Calculated properties

Compound & Space group & Method & Heat of formation [eV/atom] \\
\hline
BaHf6N8 & P2/c, #13 & r2SCAN+rVV10 & -1.89 \\
Ca2ZnSb2 & I-42d, #122 & r2SCAN+rVV10 & -0.96 \\
Sr3Sn2Se5 & P1, #1 & r2SCAN+rVV10 & -1.60 \\
MgZr12Al3 & P4/mmm, #123 & DFT (r2SCAN) & -0.22 \\
SmLuO2I2 & P4mm, #99 & DFT (r2SCAN) & -2.94 \\
SbTeSe & C2/m, #12 & r2SCAN+rVV10 & -0.18 \\
CuMg24Cd7O31F & Cm, #8 & r2SCANh & -2.44 \\
Rh2CuTe & Fm-3m, #225 & r2SCAN+rVV10 & -0.06 \\
RbTaNb12O33 & Pmmm, #47 & DFT (r2SCAN) & -2.87 \\
KLaNb4O12 & Amm2, #38 & DFT (r2SCAN) & -3.02 \\
NaLiV2Mo2O12 & C2/m, #12 & r2SCAN+rVV10 & -2.27 \\
Ru2GaGe & P4/mmm, #123 & DFT (r2SCAN) & -0.29 \\